Calculated properties

When the (301) surface of Sc5Si2S3 [C2/m] is calculated with r²SCAN, the surface energy per unit area is 0.8 J m⁻².
We ran r2SCAN+rVV10 on a (101)-oriented Tb₅PbTe₅ surface [C2/m] and found that its surface energy per unit area is 0.6 J m⁻².
When a (211)-oriented HfGaAgS₄ surface [Imma] is calculated with r2SCAN+rVV10 (remark: perhaps lowered by a distortion), the surface energy per unit area is 0.4 J m⁻².
We ran r2SCAN+rVV10 on the (110) surface of Tl3AsTe3 [P213] and found that its surface energy per unit area is 0.3 J m⁻².